Q: What does PBEsol at r²SCAN's lattice give for a native carbon interstitial paired with a substitutional boron impurity at the carbon site in 4H-carborundum (4H polytype, charge -1, Cs symmetry)?
A: The bond length C-B (at the defect) is 1.448 Å.

Task: estimate the transition-state theory on HSE06-D3(BJ)//r²SCAN+rVV10 result for the reaction Ru(C6H6)(chd·H)* + H2 → RuH(C6H6)(chd·H)* + H* (with that H on an atom that held the fragment) on methylated amorphous SiO2 (a model of SiOCH), with 2.8 Si-CH3 and 1.4 OH per nm², carrying the product of O-H* + Ru(C6H6)(chd) → O-Ru(C6H6)(chd·H)* (1.45 nm² cell, gas at 10 Pa) (remark: not checked against measurements; a by-product's leaving isn't counted; a lower path may exist; a product has no bond to the surface, and might desorb; one patch of a glass that a learned potential made; other bonds change too; the product can fall back, so it assumes a further step that takes 1 s; the slab may have a lower form; with estimated vibrations).
Answer: log10 of the net rate per site in s⁻¹, ignoring competing reactions (150 °C) -12.2, log10 of the net rate per site in s⁻¹, ignoring competing reactions (250 °C) -9.3, log10 of the net rate per site in s⁻¹, ignoring competing reactions (350 °C) -7.4 and log10 of the net rate per site in s⁻¹, ignoring competing reactions (450 °C) -7.3

Q: What does PBE0-D3(BJ) on r²SCAN+rVV10 geometries give for one N2 molecule in organosilicate glass (SiCOH) with CH2 as a quarter of its bridges (modelled as Si32C16O48H32) (at one cell's lowest site, centred 2.8 Å from the nearest atom of the undisturbed glass, closest contact N to H 2.88 Å) (remark: not checked against measurements; the glass is a bond-switching model)?
A: The solution energy (from the free gas, negative if bound) is -0.25 eV.

Q: What does HSE06 give for a substitutional titanium impurity at the aluminum site in zinc-blende aluminium antimonide (remark: a charge may not be stable; this method missed its lab check)?
A: The highest stable charge is 1 e.

Task: estimate the DD-RSH-CAM result for interstitial chlorine in rock-salt magnesium monoxide.
Answer: distance from the Cl atom to its nearest neighbour, Mg (charge -1) 2.18 Å

Task: estimate the ωB97M-V//PBE0-D3(BJ) result for the gas-phase reaction ZnH(OSiMe3) → Zn + SiMe3(OH) (remark: not checked against measurements).
Answer: reaction enthalpy at 298 K 48.5 kJ/mol, Gibbs energy of reaction at 298 K and 1 bar 16 kJ/mol, Gibbs energy of reaction at 500 K and 1 bar -7 kJ/mol and Gibbs energy of reaction at 700 K and 1 bar -31 kJ/mol

Task: estimate the PBEsol (partly with r²SCAN force constants) + T-matrix and Boltzmann transport result for a vacancy on C's site in C [Fd-3m] (charge +2, no free-carrier scattering) (remark: the same calculation in r2SCAN missed its lab check on dopants that give free carriers; from a small supercell, whose images affect the defect strongly; a lower structure may have been missed; this charge state may not be the stable one).
Answer: lattice thermal conductivity at 300 K (1e17 defects/cm³) 2300 W/(m K), lattice thermal conductivity at 300 K (1e18 defects/cm³) 2180 W/(m K), lattice thermal conductivity at 300 K (1e19 defects/cm³) 1540 W/(m K), lattice thermal conductivity at 300 K (1e20 defects/cm³) 642 W/(m K) and lattice thermal conductivity at 300 K (1e21 defects/cm³) 222 W/(m K)

Q: What does scalar-relativistic r²SCAN give for the titanium–chromium neutral-atom pair in isolation (lowest electronic state found)?
A: The energy of the next electron configuration found above the lowest (0.2 Å apart) is 0.11 eV, the energy of the next electron configuration found above the lowest (0.25 Å apart) is 0.39 eV, the energy of the next electron configuration found above the lowest (0.4 Å apart) is 0.59 eV, the energy of the next electron configuration found above the lowest (0.45 Å apart) is 0.07 eV, the energy of the next electron configuration found above the lowest (0.5 Å apart) is 0.47 eV and the energy of the next electron configuration found above the lowest (0.7 Å apart) is 0.04 eV.

Task: estimate the optB88-vdW//rev-vdW-DF2 result for the decomposition of chemisorbed or physisorbed C2H5 to surface-bound C2H4 and H on Si/Ti-terminated Ti5Si3(0001) (remark: the same calculation in rev-vdW-DF2 missed its lab check; the program warned about an electronic state; the barrier may be too low, as DFT didn't follow the whole path).
Answer: activation barrier from the adsorbed reactant 0.88 eV

Task: estimate the transition-state theory on r²SCAN+rVV10 (no better than guessing on published processes) result for the initial uptake of HfCl4 after the inhibitor acetylacetone (enol) (100 Pa; a full layer wherever it stays) on clean Pt(111) vs. amorphous SiO2 with 4.1 OH/nm² (precursor at 10 Pa) (remark: this method missed its lab check on sticking probabilities; first steps on ideal surfaces, not a film's selectivity; one patch of a glass that a learned potential made; the slab has a lower form; this approach missed its lab check on selectivity).
Answer: log10 of the uptake rate on Pt(111) over that on SiO2 (150 °C) -0.2, log10 of the uptake rate on Pt(111) over that on SiO2 (250 °C) -0.7 and log10 of the uptake rate on Pt(111) over that on SiO2 (350 °C) -1.2

Q: What does a collision-limit estimate on CCSD(T)//PBE0-D3(BJ) give for the gas-phase reaction SbMe2(NMe2) → SbMe2 + NMe2 (remark: not checked against measurements)?
A: The log10 of an upper bound on the high-pressure rate constant in s⁻¹ (200 °C) is -5.6, the log10 of an upper bound on the high-pressure rate constant in s⁻¹ (300 °C) is -1.4 and the log10 of an upper bound on the high-pressure rate constant in s⁻¹ (400 °C) is 1.7.

Q: What does harmonic transition-state theory on rev-vdW-DF2 give for the elementary step CH2CH* + * → CH2* + CH* on Pt(111) (remark: this method missed its lab check on barriers)?
A: The log10 of the forward rate constant in s⁻¹ (200 °C) is -2.3, the log10 of the forward rate constant in s⁻¹ (300 °C) is 0.5, the log10 of the forward rate constant in s⁻¹ (400 °C) is 2.4 and the log10 of the backward rate constant in s⁻¹ (300 °C, per site at unit coverages) is -0.5.

Q: What does RPBE//rev-vdW-DF2 give for the reaction Ni(CH2CHCH)(Cp)* → Ni(Cp)* + CH2CHCH* on Ni(111)?
A: The activation barrier from the adsorbed reactant is 0.19 eV.

Q: What does HSE06 (partly with r²SCAN force constants) + T-matrix and Boltzmann transport give for a substitutional carbon impurity at the silicon site in zinc-blende GeSi (ordered model, neutral, 1e20 defects/cm³) (remark: the same calculation in r2SCAN missed its lab check; the real, disordered material conducts heat much less well)?
A: The mean phonon-defect scattering rate (0.5 THz) is 0.0017 ns⁻¹, the mean phonon-defect scattering rate (1 THz) is 0.034 ns⁻¹, the mean phonon-defect scattering rate (1.5 THz) is 0.24 ns⁻¹, the mean phonon-defect scattering rate (2 THz) is 1.2 ns⁻¹, the mean phonon-defect scattering rate (3 THz) is 25 ns⁻¹ and the mean phonon-defect scattering rate (4 THz) is 68 ns⁻¹.

Q: What does r2SCAN give for ruthenium monosilicide (RuSi) [No. 221] (in tension along [100], other stresses relaxed) (remark: past the first instability in r2SCAN)?
A: The stiffness of the softest long-wavelength acoustic wave (at 8.8% tensile strain) is 33.7 GPa and the stiffness of the softest long-wavelength acoustic wave (at 10% tensile strain) is 21.7 GPa.

Task: estimate the TASK result for defect complex V_O + 2 H near the heterointerface of an amorphous HfO2 film on amorphous InGaZnO4 (5.7 Å into the amorphous HfO2 from interface 1) (remark: one site in one model; one charge is only metastable; the passivant doesn't stay bonded at the defect; includes a wider rearrangement of the stack; the same calculation in HSE06 missed its lab check).
Answer: transition level above valence band of amorphous InGaZnO4 (+4/+2) 2.51 eV